Computed values

compound	space group	observed	method	result
Al$_{2}$Sc$_{3}$Si$_{4}$Zr	Amm2, No. 38	-	DFT-PBE	E$_{form}$ -0.70 eV/atom
CsNiBr3	P63/mmc	-	r²SCAN+rVV10	density 5.01 g/cc; cohesive energy 3.28 eV/atom
VF2	P42/mnm	density 3960 kg/m³ (tetragonal)	r²SCAN+rVV10	density 4.02 g/cc; ΔE vs. competing phases -110 meV/atom; cohesive energy 5.29 eV/atom
Co$_{2}$NaO$_{4}$	Fd$\bar{3}$m, No. 227	-	DFT-r2SCAN	volume per atom 10.0 Å3/atom